Calculated properties

2×2 In adatom structure of clean InN(0001), neutral Zn atom on In's site, 1.30 nm² surface cell
functional: HSE06-D3(BJ)//r2SCAN+rVV10
remark: r2SCAN+rVV10 missed its lab check; includes a rearrangement of the surface; the polar slab has an unscreened field; the reference's carrier lies at the surface, so it depends on that one's depth
segregation energy from the fifth atomic layer to the top atomic layer (a site that bears an adatom) (negative if favourable): -0.96 eV